strontium hafnium titanium oxide Sr2HfTiO6 in P4/mbm by PBEsol → density 6.562 g/cm³, mean distance to the nearest neighbour 2.108 Å, lattice constant a 5.602 Å, lattice constant c 8.026 Å, mean distance from Ti to its 6 nearest neighbours 1.969 Å
SnPtS4 in C2/m, sheet, 1 layer by r2SCAN+D3(BJ) → mean distance to the nearest neighbour 2.423 Å, height between the outermost atoms 2.806 Å, lattice constant a 3.594 Å, lattice constant b 6.206 Å
intermetallic Au5CuSn6 in R-3, neutral N_i, 24-atom supercell by r2SCAN → density of states within about 0.4 eV of the Fermi level 0.346 states/eV per atom
GeTi3O8 in C222, N_O (site 1 of 3), N doping level: 12.5% by PBEsol → lattice constant a 5.329 Å, lattice constant b 9.587 Å, lattice constant c 5.320 Å, mean distance from the doped site to its 3 nearest neighbours 1.975 Å, change in volume per atom 1.197 %
GaAlNP in P3m1, Pb_Ga (next to 4 N), Pb doping level: 12.5% by PBEsol (remark: doubtful: the moment doesn't fit the electron count, so bands are partly filled on this k-mesh) → net spin moment of the cell 0.572 μB, largest spin moment on one atom 0.085 μB
ZrTe2 in P-3m1, neutral Te vacancy, 27-atom cell, Zr-rich by PET-MAD-S 1.6 (machine-learned potential) (remark: doubtful: it includes the strain energy of another functional's geometry) → formation energy 0.71 eV
Mg4GeSiO8 in P3m1, neutral V_Mg (site 2 of 2), 28-atom simulation cell, with respect to the elemental phases by PBEsol → formation energy 10.36 eV
thorium silicate in I41/amd by HSEsol → theoretical band gap 6.83 eV
intermetallic CoNiAl2 in Pmma, (100) face, 8.1 Å slab by r2SCAN → work function 4.90 eV
ordered Ga0.5Al0.5As in P1, neutral V_Ga (site 2 of 2), 36-atom supercell by PBE → mean outward shift of the defect site's first shell of neighbours -0.242 Å, largest shift of a host atom 0.273 Å
ordered Hf0.5Ti0.5O2 in I-4m2 by PBE → highest zone-centre vibration of the computed cell 833.0 cm⁻¹
ordered Zr0.75Ti0.25O2 in I-42m, Hf_Zr (8-fold site), sublattice concentration 1/12 by PET-OMat-S (machine-learned potential) → substitution energy -0.28 eV